Computed values

DFT (PBEsol) predicts that the (010) surface plane of AlBN2 (#8) (5.4 Å film) has an ionization potential of 5.11 eV.
DFT (PBEsol) gives neutral F_i in Ta2F (#69) (36-atom cell) a density of states within about 0.4 eV of the Fermi level of 0.619 states/eV per atom.
r2SCAN+rVV10 gives a sheet of NbWSe4 (C2/m) (2 layers) a work function of 5.60 eV.
DFT (PBE) gives a (11-20) slab of magnesium telluride (about 9 Å thick, with S for the outermost Te) an electron affinity of 3.29 eV.
DFT (PBEsol) gives low quartz (silicon(IV) oxide) a lattice constant a of 4.947 Å and a lattice constant c of 5.440 Å. Experiment gives it a = 4.913, c = 5.405 Å (low quartz (α quartz)).
r2SCAN meta-GGA predicts that In3GaAl2As2Sb4 (#5) has a density of 6.376 g/cm³, a mean distance to the nearest neighbour of 2.751 Å, a lattice constant a of 7.763 Å, a lattice constant b of 23.58 Å, a lattice constant c of 3.145 Å and a β of the conventional cell of 90.12 °.
DFT (PBEsol) predicts that K6Au2Si5Ge3 (#6) has a hole mass (harmonic mean over directions) of 0.659 m_e and an energy of mixing from K3AuGe4 and K3AuSi4 in the Pmmn structure of 4.512 meV/atom.
WC predicts that the (001) surface of rock-salt YAs (Fm-3m) (11.5 Å film) (remark: doubtful: it includes the strain energy of another functional's geometry) has a surface energy of 0.80 J/m².
optB86b-vdW gives neutral H_i in ε-hafnium(II) hydride (48-atom cell, H-rich) (remark: doubtful: it includes the strain energy of another functional's geometry) a defect formation energy of 0.55 eV.
DFT (PBEsol) gives a (100) slab of titanium(IV) oxide (about 12 Å thick, with S for the outermost O) an electron affinity of 5.44 eV.
SevenNet-l3i5 (machine-learned potential) predicts that Rb2Mg8YLuSb8 (#12) has a volume of 30.2 Å³ per atom.
DFT-LDA predicts that Al substituting for Sn in SnPtS2Se2 (P3m1) (1 in 4) (remark: doubtful) has a net spin moment of the cell of 0.011 μB and a largest spin moment on one atom of 0.001 μB.
Stillinger-Weber (force field) gives Cd3HgTe4 (P-43m) a shear modulus (Hill average) of 18.47 GPa, a Young's modulus (Hill average) of 48.40 GPa, an energy of mixing from CdTe and HgTe in the F-43m structure of 0.017 meV/atom, a Poisson's ratio (Hill average) of 0.310, a longitudinal speed of sound in a polycrystal of 3.235 km/s and a transverse speed of sound in a polycrystal of 1.697 km/s.
MACE-MPA-0 (machine-learned potential) gives Nb substituting for Zr in Ba2ZrSnO6 (P4/mmm) (1 in 4) a substitution energy of 1.41 eV.
r2SCAN meta-GGA predicts that Ti2InC (P63/mmc) has a density of states within about 0.4 eV of the Fermi level of 0.341 states/eV per atom.
PBE+D3(BJ) gives N substituting for S (next to 3 Ti) in TiSnS4 (P-3m1) (under -0.8% of biaxial strain in the (0001) plane, 1 in 16) a substitution energy of 1.58 eV.